First-principles data

When one N2 molecule in amorphous hydrogenated silicon nitride (SiN:H) with 20 atomic percent hydrogen (simulation cell Si44N62H26) (at one cell's lowest site, centred 2.9 Å from the nearest atom of the undisturbed glass, closest contact N to H 2.42 Å, at rest) is calculated with r²SCAN+rVV10 (remark: the glass is a bond-switching model; for the intact gas, which may also react with the glass), the harmonic wavenumber ν̃ of the highest-frequency guest mode in a rigid glass matrix is 2490 cm-1, the 2nd highest harmonic normal-mode frequency of the gas species with the glass network fixed is 100 cm-1, the 3rd highest harmonic frequency of the guest (host atoms fixed) is 90 cm-1, the ω_harm of the guest (4th highest mode, fixed host) is 80 cm-1, the ω_harm of the guest (5th highest mode, fixed host) is 40 cm-1 and the ω_harm of the guest (6th highest mode, fixed host) is 40 cm-1.

We ran r²SCAN+rVV10 on one Xe atom in amorphous SiO2 (at one cell's lowest site, centred 3.54 Å from the nearest atom of the undisturbed glass, closest contact Xe to O 3.58 Å, at rest) (remark: a learned potential made the glass) and found that its harmonic wavenumber ν̃ of the highest-frequency guest mode in a rigid glass matrix is 50 cm-1, its 2nd highest harmonic normal-mode frequency of the gas species with the glass network fixed is 30 cm-1 and its 3rd highest harmonic frequency of the guest (host atoms fixed) is 20 cm-1.

We ran r²SCAN+rVV10 on one N2 molecule in hydrogenated amorphous silicon carbide (SiC:H) with 42% H (modelled as Si40C44H60) (at one cell's bottleneck, centred 1.39 Å from the nearest atom of the undisturbed glass, closest contact N to H 2.11 Å, at the transition state) (remark: the glass is a bond-switching model) and found that its harmonic wavenumber ν̃ of the highest-frequency guest mode in a rigid glass matrix is 2480 cm-1, its 2nd highest harmonic normal-mode frequency of the gas species with the glass network fixed is 260 cm-1, its 3rd highest harmonic frequency of the guest (host atoms fixed) is 230 cm-1, its ω_harm of the guest (4th highest mode, fixed host) is 160 cm-1 and its ω_harm of the guest (5th highest mode, fixed host) is 150 cm-1.

When one N2 molecule in OSG network (SiCOH) of composition Si22C22O33H66 with as many CH3 groups as silicon atoms (at one cell's lowest site, centred 2.64 Å from the nearest atom of the undisturbed glass, closest contact N to H 2.56 Å, at rest) is calculated with r²SCAN+rVV10 (remark: the glass is a bond-switching model), the harmonic wavenumber ν̃ of the highest-frequency guest mode in a rigid glass matrix is 2490 cm-1, the 2nd highest harmonic normal-mode frequency of the gas species with the glass network fixed is 110 cm-1, the 3rd highest harmonic frequency of the guest (host atoms fixed) is 100 cm-1, the ω_harm of the guest (4th highest mode, fixed host) is 100 cm-1, the ω_harm of the guest (5th highest mode, fixed host) is 90 cm-1 and the ω_harm of the guest (6th highest mode, fixed host) is 60 cm-1.